Calculated properties

[RPBE at r2SCAN's lattice] β-Ga2O3 (C2/m), aluminum incorporated on the gallium sublattice next to the hydrogen interstitial, charge +1, at a 6-fold site of Ga, Cs symmetry, local vibrational mode: the highest of 2, mainly a stretch of O-H: harmonic wavenumber = 3508 cm-1
[r2SCAN+rVV10] silicon-rich amorphous SiN:H network in which H makes up 13% of the atoms (Si52N56H16 cell), reaction Si-Si + H2O → Si-OH + H-Si of one molecule with one Si-Si bond, averaged over 3 representative bonds (remark: barely checked against measurements; the glass is a bond-switching model; probably about 0.2 eV too low, to judge by coupled cluster on molecules; many such bonds gave no path; at some sites the attacked bond doesn't fully break): barrier height ΔE‡ relative to the infinitely separated molecule and glass = 1.57 eV, ETS − E(lowest state of the molecule beside the bond) = 1.53 eV
[optB88-vdW//r2SCAN+rVV10] clean TiN(100), reaction WF6 → WF5* + F* at a full inhibitor layer of acetic acid (bound by AcOH → C2H3O2* + ½ H2; 5.6 per nm²), in-plane cell area 1.78 nm² (remark: not checked against measurements; from a constrained structure, not a true saddle; other bonds change too; the inhibitors move aside, over an unknown barrier): TS energy relative to separated reactants = -0.11 eV, increase in TS energy caused by the inhibitor, relative to the uninhibited surface, each at its best site = 2.53 eV
[RPBE//rev-vdW-DF2] Co(CO)3* on Co/Si-terminated CoSi2(110) (remark: the same calculation in rev-vdW-DF2 missed its lab check): formation energy relative to Co(s), CH4(g), H2O(g) and H2(g) = 4.67 eV
[ωB97X-D3(BJ)] gaseous Zn(NH2NH)(C2H5): dipole moment = 1.34 D
[r²SCAN] amorphous indium gallium zinc oxide with an atomic ratio of In:Ga:Zn = 5:1:3, H atom (of a hydroxyl; nearest O at 0.983 and 1.89 Å; its O has Zn at 2.09 Å (which has 4 O), Zn at 2.10 Å (4 O), In at 2.21 Å (5 O)) at an O vacancy holding two H (charge +2; as one H on metal and a hydroxyl; the missing O was bonded to 3 In and 1 Ga; nearest metals Ga at 1.8 Å, In at 2.3 Å, In at 2.3 Å, In at 2.3 Å and In at 3.5 Å) (remark: such values missed their lab check, which had only other elements; a learned potential made the glass): ²H C_Q = 0.241 MHz, quadrupolar asymmetry parameter ηQ = 0.04
[RPBE//rev-vdW-DF2] single Mo atom bound to the Si-terminated tetragonal MoSi2(112) slab already carrying 12.1 F adatoms per nm², slab cell with a surface area of 1.24 nm² (remark: the same calculation in rev-vdW-DF2 missed its lab check on clean surfaces; the surface itself rearranges; an adsorbed atom has sunk below the surface; may include a further rebuilding of the surface): formation energy relative to Mo(s) = 1.09 eV, change in adsorption energy relative to the clean surface (positive = weaker binding) = 0.61 eV
[r2SCAN ΔSCF on r2SCAN+rVV10 geometries] O-precovered Ru(0001) (0.25 ML, hcp sites, 2×2), I atom (in HISi; bonded to Si, and to Ru of the surface) of reacted SiH2I2 (split into HISi (on O and Ru), H (on Ru) and I (on Ru)), adsorbed at an areal density of 0.99/nm² (remark: not checked against measurements; other products may be lower): I 3d5/2 core-electron binding energy shift (ΔCEBE) relative to I bound to Si in an isolated SiH2I2 molecule once the adsorbate-free substrate's work function is added = -2.07 eV, initial-state I 3d5/2 chemical shift referenced to Si-bonded I in the free SiH2I2 molecule, after adding the surface's pre-adsorption work function = 0.62 eV, I 3d5/2 BE shift due to final-state effects, referenced to I bound to Si in SiH2I2 vapor (WF of the adsorbate-free surface added to the BE) = -2.69 eV